Sr2UCuAgS5 in Cm, #8 by HSE06 (remark: doubtful: it includes the strain energy of another functional's geometry) → enthalpy of mixing ΔH_mix from the C2/m end members Sr2UCu2S5 and Sr2UAg2S5 7.044 meV per atom